crystal; system; method; result
hexagonal BN; boron-on-nitrogen antisite defect complexed with a hydrogen interstitial defect, at the measured lattice, charge -1, Cs symmetry, local vibrational mode: the only one, mainly a stretch of B-H; RPBE; vibrational frequency in the harmonic approximation 2487 cm^-1
H-covered In0.5Ga0.5P(001)-2×2; "band of the P-H stretch of PH bonded to Ga, In and P (one mode per cell) at the reacting site before the step PH3(g) + H* → PH2* + H2(g) (at a surface P atom; with one H on each dimer), cell covering 1.3 square nanometres"; r2SCAN+rVV10; "vibrational frequency in the harmonic approximation 2398 cm^-1; Morse-corrected vibrational frequency 2305 cm^-1; harmonic band position after H → D exchange 1723 cm^-1"